With DFT (r2SCAN), we obtain for the (001) surface of MgScNi [Cmcm] (3.8 Å film) a γ_surf of 1.35 J m⁻².
Calculations on the (11-20) face of ordered ScTe0.5Se0.5 [R-3m, no. 166] (13.8 Å thin film) with hybrid DFT (HSE06) (remark: doubtful: it includes the strain energy of another functional's geometry) yield a γ_surf of 0.76 J m⁻².
With DFT (r2SCAN), we obtain for the (010) face of O3RuV [P-1, no. 2] (4.2 Å thin film) a γ_surf of 1.42 J m⁻².
Calculations on the (001) face of InPoRb [Cmcm, no. 63] (8.3 Å thin film) with DFT (PBEsol) yield a γ_surf of 0.29 J m⁻².
Calculations on the (100) face of Ag2Ca4Sr [P21/m, no. 11] (7.7 Å thin film) with DFT (LDA) (remark: doubtful: it includes the strain energy of another functional's geometry) yield a γ_surf of 0.66 J m⁻².
With PET-OMAD-S (machine-learned potential), we obtain for the (100) surface of Ta3V2C5 [C2/m] (17.7 Å film) a γ_surf of 3.52 J m⁻².
Calculations on the (10-10) face of kotulskite (palladium monotelluride) [P63/mmc, no. 194] (10.8 Å thin film) with HSE03 (remark: doubtful: it includes the strain energy of another functional's geometry) yield a γ_surf of 0.40 J m⁻².
Calculations on the (11-20) surface of Cd3S2Te [P3m1] (8.5 Å film) with PET-OMat-S (machine-learned potential) yield a γ_surf of 0.21 J m⁻².
With DFT (r2SCAN), we obtain for the (110) face of ordered InP0.5As0.5 [Pmn21, no. 31] (8.2 Å thin film) a γ_surf of 0.82 J m⁻².
Calculations on the (001) surface of Pd8GaTe2 [P-1] (12.7 Å film) with hybrid DFT (HSE06) (remark: doubtful: it includes the strain energy of another functional's geometry) yield a γ_surf of 0.87 J m⁻².
Calculations on the (100) face of GaInTe3 [C2, no. 5] (19.1 Å thin film) with MS1 (remark: doubtful: it includes the strain energy of another functional's geometry) yield a γ_surf of 0.42 J m⁻².
Calculations on the (010) face of Hf6In5Sb [Cmmm, no. 65] (13.2 Å thin film) with DFT (r2SCAN) yield a γ_surf of 1.32 J m⁻².
Calculations on the (110) face of GeLaRh [I41md, no. 109] (4.6 Å thin film) with r²SCAN+SOC (remark: doubtful: it includes the strain energy of another functional's geometry) yield a γ_surf of 1.09 J m⁻².
With SevenNet-l3i5 (machine-learned potential), we obtain for the (100) face of CuSb2U [P4/nmm, no. 129] (6.4 Å thin film) a γ_surf of 0.81 J m⁻².
Calculations on the (110) face of Pd3Ta2 [I4/mmm, no. 139] (6.0 Å thin film) with HSEsol (remark: doubtful: it includes the strain energy of another functional's geometry) yield a γ_surf of 2.41 J m⁻².
With MACE-MPA-0+D3(BJ) (machine-learned potential), we obtain for the (101) face of CuOSSc [P4/nmm, no. 129] (9.9 Å thin film) a γ_surf of 1.07 J m⁻².
Calculations on the (110) face of BaInP [P4/nmm, no. 129] (9.6 Å thin film) with HSEsol+SOC (remark: doubtful: it includes the strain energy of another functional's geometry) yield a γ_surf of 0.32 J m⁻².
Calculations on the (001) face of AgLa2NiZn [P21/m, no. 11] (13.8 Å thin film) with DFT (r2SCAN) yield a γ_surf of 0.74 J m⁻².
Calculations on the (110) face of Sc4Y [I4/mmm, no. 139] (9.3 Å thin film) with rMS-RPBEl (remark: doubtful: it includes the strain energy of another functional's geometry) yield a γ_surf of 1.08 J m⁻².
With DFT (PBEsol), we obtain for the (100) surface of RuRh3 [I4/mmm] (7.5 Å film) a γ_surf of 3.03 J m⁻².
Calculations on the (11-20) surface of Pd2AuSi4 [R-3m] (9.7 Å film) with rev-vdW-DF2 (remark: doubtful: it includes the strain energy of another functional's geometry) yield a γ_surf of 1.07 J m⁻².
Calculations on the (100) face of PtRb2Te2 [Immm, no. 71] (4.0 Å thin film) with HISS+SOC (remark: doubtful: it includes the strain energy of another functional's geometry) yield a γ_surf of 0.51 J m⁻².
Calculations on the (100) face of InPd2 [Pnma, no. 62] (8.4 Å thin film) with WC (remark: doubtful: it includes the strain energy of another functional's geometry) yield a γ_surf of 1.43 J m⁻².
With DFT (r2SCAN), we obtain for the (010) face of BiS2Sc [C2/c, no. 15] (9.1 Å thin film) a γ_surf of 0.66 J m⁻².